gas-phase dissociative ionization e⁻ + SbCl2(NEtMe) → SbCl(NEtMe) + Cl⁺ + 2 e⁻ by ωB97M-V//ωB97X-D3(BJ) (remark: not checked against measurements) => thermodynamic energy threshold E_thr at 0 K 16.48 eV
interstitial H near the interface of GeO2 on Ge(001), 0.3 Å into the amorphous GeO2 from interface 2, bonded to 1 O at charge +1, bonded to 1 O at charge -1 by HSE06 (remark: one site in one model; shallow levels aren't counted; includes a wider rearrangement of the stack; the H stays a proton, with its electrons on the stack's own atoms) => charge state of lowest formation energy with E_F at the germanium valence band edge 1 e, q(E_F = E_C), Ge -1 e